Computed values

trigonal K2PdF6 [P-3m1] was studied in HSE06, where its theoretical band gap equals 4.56 eV.
tetragonal Ba2MgS2Br2 [I4/mmm] (+2% equibiaxial strain in (100), other strain components zero) was studied in HSE06, where its theoretical smallest direct gap equals 3.722 eV.
Within LDA, Bi3InSe6 [R3m] is found to have a volume of 26.3 Å³ per atom.
cubic CdZn3Te4 [P-43m] was studied in PBEsol (remark: without LO-TO splitting), where its highest zone-center phonon equals 177 cm⁻¹.
trigonal Ti3S2Se4 [P3m1] was studied in HSE06+D3(BJ), where its theoretical band gap equals 0.00 eV.
Within PBEsol, orthorhombic Hf2Ta2CN [Cmmm] is found to have a lowest optical phonon at the zone centre (negative if imaginary) of -32.42 cm⁻¹.
Within PET-MAD-S 1.6+D3(BJ) (machine-learned potential), monoclinic C2F6S [P2_1/m] (under an applied pressure of 3 GPa) is found to have a volume of 11.6 Å³ per atom.
In experiments on AlN (P63mc), the thermal conductivity is 260 W/(m K) (ceramic, >99.8% purity). In experiments on AlN (wurtzite, P63mc), the thermal conductivity is 260 W/(m K). Within PBEsol, rhombohedral AlN [R3m] is found to have a lowest optical phonon at the zone centre (negative if imaginary) of 136.5 cm⁻¹, a mean lattice thermal conductivity at 300 K of 204.8 W/(m K), a lattice thermal conductivity across the c axis at 300 K of 227.8 W/(m K) and a mean lattice thermal conductivity at 300 K with a single isotope of each element of 205.0 W/(m K).
Within r2SCAN, trigonal RuCoNiAl3 [P3m1] is found to have a resistivity times mean free path, ρλ (along c) of 16.24 10⁻¹⁶ Ω m².
Within r2SCAN, cubic Ta3Pd [Pm-3n] is found to have a volume of 17.2 Å³ per atom.
Within HSE06, tetragonal CaMo2O4 [I4_1/amd] (under uniaxial strain of +3.6% in the [100] direction, other dimensions fixed) is found to have a magnetic moment of 0.00 μB per atom.
tetragonal Sc4CuPd3 [P4/mmm] was studied in r2SCAN, where its formation energy equals -0.78 eV per atom.